Calculated properties

## LiCaLuF6 [No. 143], uniaxially strained by +0.8% along [1-100]
HSE06 results
calculated E_g^dir: 10.24 eV

## AsS [C2/c], at 4.5 GPa
HSE06+D3(BJ) results
calculated E_g^dir: 1.999 eV